First-principles data

WSi$_{2}$ [Pnma], biaxial ε$_{∥}$ = -0.8%, (001) plane by DFT-HSE06 -> calculated band gap E$_{g}$ 0.00 eV [measured: WSi2 (hexagonal, P6222): band gap 0.4 eV (film, thermal gap from intrinsic region above 800 K, metastable phase, sheet resistivity vs temperature)]
In2CaGe [Fm-3m], on the lattice of Li2CaGe by HSEsol -> calculated band gap E$_{g}$ 0.00 eV